Computed values

crystal & case & functional & remark & log10 of the upper-bound bimolecular rate constant in cm³/(molecule·s) at 100 °C (high-pressure limit) & log10 of the upper-bound bimolecular rate constant in cm³/(molecule·s) at 200 °C (high-pressure limit) & log10 of the upper-bound bimolecular rate constant in cm³/(molecule·s) at 300 °C (high-pressure limit) & log10 of the upper-bound bimolecular rate constant in cm³/(molecule·s) at 400 °C (high-pressure limit) \\
\hline
gas-phase proton-transfer reaction Al(CH3O)Cl2 + CH3OH → Al(CH3O)2Cl + HCl & - & collision-limit rate theory on PW6B95-D3(BJ)//ωB97X-D3(BJ) & the same calculation in ωB97M-V missed its lab check on rates; no saddle was found, and the real rate may be far lower; the pair may be trapped as a complex & -13.5 & -12.9 & -12.5 & -12.2 \\
gas-phase ligand-exchange reaction CuI + BCl3 → CuCl + BCl2I & - & collision-limit rate theory on PBE0-D3(BJ)//ωB97X-D3(BJ) & not checked against measurements; no saddle was found, and the real rate may be far lower & -19.0 & -16.8 & -15.4 & -14.4 \\
gas-phase proton-transfer reaction NiCl2 + CH3SH → Ni(CH3S)Cl + HCl & - & collision-limit rate theory on r²SCAN-D4//ωB97X-D3(BJ) & the same calculation in ωB97M-V missed its lab check on rates; no saddle was found, and the real rate may be far lower & -12.7 & -11.9 & -11.4 & -11.0 \\
the gas-phase ligand exchange NiHCl + AlH3 → NiH2 + AlH2Cl & - & collision-limit rate theory on r²SCAN-D4//ωB97X-D3(BJ) & not checked against measurements; no saddle was found, and the real rate may be far lower; a ground state's spin is unsure; the pair may be trapped as a complex & -9.3 & -9.3 & -9.3 & -9.2 \\
the gas-phase abstraction Ru(CH2CHCHCH2)(PhEt) + Br → Ru(cyclo[C(CH2CH2)CHCHCHCHCH])(CH2CHCHCH2) + HBr & PhEt: ethylbenzene & collision-limit rate theory on PBE0-D3(BJ)//ωB97X-D3(BJ) & not checked against measurements; no saddle was found, and the real rate may be far lower; the pair may be trapped as a complex & -15.1 & -13.5 & -12.4 & -11.6 \\
oxidative addition reaction Pt(CH3)2(CO) + GeH4 → PtH(GeH3)(CH3)2(CO) in the gas phase & - & collision-limit rate theory on r²SCAN-D4//ωB97X-D3(BJ) & the same calculation in ωB97M-V missed its lab check on rates; no saddle was found, and the real rate may be far lower; a species has a lower, rearranged form; may be far slower at low pressure; the bond is only partly broken in the product & -9.5 & -9.5 & -9.4 & -9.4 \\
gas-phase ligand-exchange reaction VOCl3 + AlI3 → VOCl2I + AlClI2 & - & collision-limit rate theory on ωB97M-V//ωB97X-D3(BJ) & not checked against measurements; no saddle was found, and the real rate may be far lower & -9.7 & -9.7 & -9.6 & -9.6 \\
the gas-phase protolysis SnCl2 + CH3CH(CH3)OH → Sn(CH3CH(CH3)O)Cl + HCl & - & collision-limit rate theory on ωB97M-V//ωB97X-D3(BJ) & this method missed its lab check on rates; no saddle was found, and the real rate may be far lower & -17.5 & -16.1 & -15.2 & -14.5 \\